Computed values

[r²SCAN] amorphous In-Ga oxide (In:Ga = 2:1), O atom (bonded to 2 In and 1 Ga; 3.45 Å from the defect) at interstitial H (charge -1; as a hydroxyl; nearest metals Ga at 2.3 Å, In at 2.6 Å, Ga at 2.7 Å, In at 3.0 Å and Ga at 3.5 Å) (remark: such values missed their lab check; a learned potential made the glass; it may ionize in a larger cell; metals trap two of the electrons, and in HSE06 such forms are almost never as stable as charge +1; includes a lasting rearrangement of the glass): electric quadrupole coupling constant C_Q of the O-17 nucleus = -4.17 MHz, quadrupolar asymmetry parameter ηQ = 0.85
[PBEsol] two CsCl-type IrAl(110) crystals separated by 7 atomic planes of rock-salt TiN(111) with N termination, layers named in order from the bottom, domain matching 6:10:6 in surface cells, strain within 1.3%, close-packed rows offset in azimuth by 19° then 19° relative to the preceding layer (remark: the same calculation in r2SCAN missed its lab check; an idealized interface): work of adhesion between the TiN and the upper IrAl = 2.42 J/m^2
[r2SCAN+rVV10] amorphous SiO2 surface with Si-CH3 species at an areal density of 4.1 nm⁻², Hf atom (bonded to 4 I, and to 2 O of the surface) of intact adsorbed HfI4, coverage 0.69 × 10¹⁴ cm⁻² (remark: one small patch, and a learned potential made the glass; at best metastable, as a reacted form is lower): smallest bonded Hf–I distance = 2.70 Å, distance from Hf to its farthest bonded I neighbor = 2.80 Å, shortest adsorbate–surface Hf–O distance = 2.34 Å, maximum bond length r_max(Hf–O_surf) = 2.42 Å, height relative to the topmost heavy atom of the surface before adsorption = 0.5 Å
[transition-state theory on rev-vdW-DF2//r2SCAN+rVV10 (no better than guessing on published processes)] adsorbate-free TiN(100) paired with non-crystalline SiO2 bearing 4.1 OH per square nanometre, initial uptake of (2,4-dimethylpentadienyl)(ethylcyclopentadienyl)ruthenium after the inhibitor ethanol (100 Pa; a full layer wherever it stays), under 10 Pa of precursor (remark: this method missed its lab check on sticking probabilities; first steps on ideal surfaces, not a film's selectivity; one patch of a glass that a learned potential made; the limits are for a further step that takes 1 s or no time; the slab has a lower form; this approach missed its lab check on selectivity; uptake on SiO2 is rough; uptake on TiN(100) is rough): lower bound on log10 of the TiN(100):SiO2 uptake-rate ratio at 150 °C = -79.3, upper estimate of the log10 relative uptake rate, TiN (100) versus SiO2, at 150 °C = -69.8
[ωB97M-V//PBE0-D3(BJ)] the gas-phase reaction LaCp3(py) → LaCp3 + pyridine, py: pyridine (remark: not checked against measurements): bond-breaking enthalpy at 298 K = 84.3 kJ/mol, ΔG (298 K, 1 bar) = 36 kJ/mol, ΔG (500 K, 1 bar) = 1 kJ/mol, ΔG (700 K, 1 bar) = -34 kJ/mol
[LDA] perovskite BiScO3, stress-free, space group R3c, pseudocubic axes a ≤ b ≤ c (remark: this method missed its lab check): a = 4.028 Å, lattice parameter b = 4.028 Å, lattice constant c = 4.028 Å, V/Z = 65.36 Å³
[DD-r2SCAN] monoclinic O2Zr, chromium on the zirconium site, lowest-energy configuration for each charge state (remark: not checked against measurements): ΔV_rel (q = -1, EF = EV) = -1.8 Å³, relaxation volume ΔV_rel of the -1 charge state, Fermi energy at the conduction band edge = -2.1 Å³
[r²SCAN] Si vacancy on Si-terminated fluorite CoSi2(311), non-reconstructed surface, lowest-γ termination (remark: this method missed its lab check on pure metals' adatoms; a lower path may exist; this ideal face wouldn't be stable in equilibrium): migration barrier across [0-11] = 1.26 eV, ΔEf + ΔEm for diffusive transport perpendicular to [0-11], stoichiometric crystal at 300 °C = 1.68 eV
[DD-PBE0 on HSE06 geometries] zircon-type HfO4Si, vacant silicon site, charge -1, spin 1/2, about C1 symmetry, nucleus: O with 2 Hf at 1.95 to 1.96 Å, 2.49 Å from the atom with the most spin (remark: the sign means little, as η is near 1): ¹⁷O quadrupole coupling constant = -0.79 MHz
[optB88-vdW//r2SCAN+rVV10] bare W(110), reaction [CH2O]* + HfCp2Me2 → Me* + [CH2O]Hf(C5H5)2Me* (HfCp2Me2 = bis(cyclopentadienyl)dimethylhafnium) at a full inhibitor layer of trimethoxy(propyl)silane (bound by Si(nPr)(OMe)3 → SiC5H13O2* + CH2O* + ½ H2; 2.0 per nm²), 1.48 nm² cell (remark: not checked against measurements; an unconfirmed saddle): apparent barrier (transition state vs. separated reactants) = 0.78 eV, Ea from the adsorbed state = 1.80 eV
[r²SCAN] amorphous InGaZnO4, Ga atom (bonded to 5 O; 3.36 Å from the defect) at interstitial H (charge -1; as H on metal; nearest metals In at 1.8 Å, In at 1.8 Å, Ga at 2.7 Å, Ga at 3.1 Å and In at 3.2 Å) (remark: not checked against measurements; a learned potential made the glass; usually not the lowest form at this charge; without the cell's charged background, about 0.2 eV higher per unit of positive charge; with the core hole its sign may differ): Ga 1s binding energy shift in the initial-state approximation, relative to the Ga mean in the pristine film = 0.15 eV, ΔEB(Ga 1s, initial state) with respect to the same site in the defect-free cell = -0.01 eV
[r2SCAN on r2SCAN+rVV10 geometries] α-Al2O3 (0001) (hydroxylated, bridging OH: 15.3 nm⁻²), I atom (bonded to Ti; accepting 2 H bonds from O; one of 4 alike) of intact adsorbed TiI4, coverage 0.73 × 10¹⁴ cm⁻²: ground-state Bader charge of I = -0.49 e, q_Bader(I) with the core hole (hole charge included) = 0.07 e, gain in QTAIM electron population of the adsorbate due to the core hole (exaggerates the charge transfer) = 0.20, highest minus lowest initial-state I 3d5/2 core-level shift (CLS) among like atoms = 0.14 eV
[PBE0-D3(BJ)//ωB97X-D3(BJ)] gas-phase dissociative electron attachment e⁻ + SnH(OMe)3 → Sn(OMe)3⁻ + H (remark: not checked against measurements): thermochemical threshold at 0 K = -0.15 eV
[HSE06 on r2SCAN+rVV10 geometries] a free-standing (111) film of 4 cation layers cut from cubic (Fm-3m) HfO2, bare, held to its symmetry (remark: not checked against measurements): bulk energy difference ΔE, parent phase minus monoclinic (P21/c) phase = 237.2 meV per cation
[PBEsol on r2SCAN geometries] monoclinic HfO2(010) between Pt(111) electrodes, model's 3 Hf atoms bonded to six O in the monoclinic HfO2(010) in a stack (remark: atoms' shifts narrowly missed their lab check; one small model of the interface; the shift's zero is unsure by a few tenths of an eV; the frozen core made Hf's shifts 21% too large in test molecules): mean initial-state Hf 4f chemical shift referenced to the average binding energy in monoclinic HfO2(010) between 3 and 5.5 Å from the metal = -0.37 eV, lower end of the range of initial-state Hf 4f binding-energy shifts, relative to the line averaged over the region of monoclinic HfO2(010) lying 3 to 5.5 Å from the metal = -0.65 eV, initial-state shift of the hafnium 4f binding energy (highest value, relative to the mean in monoclinic HfO2(010) at 3–5.5 Å from the metal) = 0.00 eV
[rev-vdW-DF2] Ir(C2H4)Cl2(a) → IrCl2(a) + C2H4(a) on the iridium (111) surface (remark: this method missed its lab check): forward barrier Ea,fwd, referenced to the adsorbed reactant = 0.44 eV
[r2SCAN+rVV10//rev-vdW-DF2] Al/Ir-terminated IrAl(110) with adsorbed CH4 (remark: the same calculation in rev-vdW-DF2 missed its lab check): E_ads (negative if bound) = -0.14 eV
[transition-state theory on HSE06-D3(BJ)//r2SCAN+rVV10] otherwise H-saturated Si(001)(2×1), reaction Si3H8(g) → Si2H5* + SiH3* (dissociative adsorption; Si2H5 goes to the Si atom and SiH3 to the Ge atom) at neighbouring atoms of two dimers in one row (bare Si and bare Ge), in-plane supercell area 2.36 nm² (remark: r2SCAN+rVV10 missed its lab check on barriers; a lower path may exist): log10 of the rate constant in s⁻¹ from the adsorbed state at 800 °C = 10.3, log10 of the rate constant in s⁻¹ from the adsorbed state at 1000 °C = 10.5
[PBE0-D3(BJ)/SMD//B3LYP-D4 with no outer waters and a literature proton hydration energy] the aqueous half-reaction [RuF6]²⁻ + e⁻ ⇌ [RuF6]³⁻ (remark: the same calculation in ωB97M-V/SMD missed its lab check; the method's mean absolute error on like measurements is 0.38 V): standard redox potential (vs. SHE) = -0.65 V
[BEEF-vdW on rescaled rev-vdW-DF2 geometries] Cu in place of one Si atom 0.5 Å below the Si-terminated tetragonal MoSi2(112) surface (remark: the same calculation in rev-vdW-DF2 missed its lab check on pure metals): substitutional energy of Cu at the Si site (μ_Cu and μ_Si from the pure solids) = 0.38 eV, seg. energy (ref. like site at depth 4.4 Å, negative favors this site) = -1.39 eV
[r2SCAN-D4/SMD//B3LYP-D4] HF2⁻-induced splitting of Al(OH)2(H2O)-NHAl(OH)2(H2O) (AlN model cluster) at its Al–N bond under aqueous conditions, 3 added explicit waters, c(etchant) = 1 mol/L, via initial addition of the new group to the metal (remark: this method missed its lab check; includes the metal's uptake of water; the metal may hold too few waters; forms with a further bridge, which can be much lower, were left out): Gibbs free energy of the product complex relative to the separated reactants at 25 °C = -108.6 kJ/mol
[rev-vdW-DF2] N2 on Co/Si-terminated CoSi(100) with 9.4 preadsorbed SiCl per nm², slab cell with a surface area of 1.17 nm² (remark: this method missed its lab check on clean surfaces): E_ads (negative if bound) = -0.10 eV
[LAK on r2SCAN geometries] Si (Fd-3m) doped with 1.85 at.% substitutional Bi (9.2×10²⁰ cm⁻³), periodic neutral impurities, r2SCAN lattice of the undoped host, spin-orbit coupling neglected (remark: not checked against measurements): calculated band gap Eg of the undoped host = 1.136 eV
[harmonic transition-state theory on RPBE//rev-vdW-DF2] the reaction AlI* + H* → Al* + HI* on Al-terminated Al3Ta(110) (remark: probably too high; only an estimate, as no saddle converged): log10 of the backward rate constant in site⁻¹ s⁻¹ at 300 °C and unit coverages = 13.0
[r2SCAN on r2SCAN+rVV10 geometries] uncovered (111) face of rhodium, Cl atom (in Cl5W; bonded to W) of reacted WCl6 (split into Cl5W (on Rh) and Cl (on Rh)), coverage 1.01 × 10¹⁴ cm⁻² (remark: other products may be lower): ground-state Bader charge of Cl = -0.51 e
[r2SCAN+rVV10] Zr(NEtMe)4 adsorbed on hydroxylated hexagonal La2O3(0001), with 10.0 OH per nm², undissociated, 0.83 molecules/nm² (remark: one of several forms of this termination; the surface is metastable, as it has a lower form; a bond of the surface opens): total Bader charge summed over the adsorbate atoms, net of nuclear charge = -0.03 e, shift in the local vacuum level above the surface upon adsorption = 0.96 eV
[rev-vdW-DF2] Mo(HF)NF3* dissociation to MoNF3* + HF* on β-Mo2N(001) (Mo/N termination) (remark: this method missed its lab check): forward barrier Ea,fwd, referenced to the adsorbed reactant = 0.23 eV
[HSE06 on r2SCAN geometries] AlN (P63mc), slip by 1/3[-12-10] on (10-10), between atomic planes 1.79 Å apart, with 10×10²⁰ free electrons per cm³ (remark: not checked against measurements): γus (normal relaxation only) = 2645 mJ/m²
[RPBE] W_Al at the Σ5 (310)[001] STGB of CsCl-type RhAl, areal solute density 1/0.84 nm⁻² (remark: not checked against measurements): minimum segregation energy over all sites, relative to a substitutional site in bulk RhAl (negative if bound) = -1.23 eV
[ωB97X-D3(BJ)] gaseous ZrHF⁺, doublet, cation of: fluorohydridozirconium: E_ZPE = 0.187 eV
[HSE06] cubic BN, boron self-interstitial, lowest-energy configuration for each charge state (remark: not checked against measurements): isotropic elastic dipole in charge state +3 with the Fermi level at the VBM (positive for lattice expansion) = 20.0 eV
[r2SCAN+rVV10] ZrO2:Al,Y (P21/c monoclinic), Al on 3.12% and Y on 3.12% of cation sites, compensating vacancies on 1.56% of O sites, cell and ions relaxed to zero stress, single Zr30AlYO63 SQS cell: tr(ε^S)/3 (static, relative) = 19.6, lowest principal low-frequency permittivity at constant strain, electronic plus ionic = 16.6, second-largest principal static permittivity at constant strain = 20.6, highest principal static k value at fixed strain = 21.6